Simulation summary

crystal & functional & zero-point energy change on adsorption [eV] & net Bader charge on the adsorbate [e] & work function change on adsorption (one adsorbate per 1.47 nm²) [eV] & highest harmonic wavenumber of the adsorbate [cm-1] \\
\hline
Al(C$_{2}$H$_{5}$)Br$_{2}$ on aluminum-terminated D0₂₃-structured ZrAl$_{3}$(110) & rev-vdW-DF2 & -0.01 & -1.09 & 0.26 & 2966 \\